First-principles data

Task: estimate the PET-OMat-S+D3(BJ) (machine-learned potential) result for a neutral Ga vacancy (site 1 of 2) in In3Ga2AlP6 (space group P3m1) (36-atom cell, from the pure elements).
Answer: formation enthalpy 4.5 eV

Q: What does PET-MAD-S 1.6 (machine-learned potential) give for the neutral selenium vacancy (site 2 of 3) in NbWSe3Te (space group P3m1) (24-atom cell, chemical potentials of the pure elements) (remark: doubtful: it includes the strain energy of another functional's geometry)?
A: The formation enthalpy is 2.9 eV.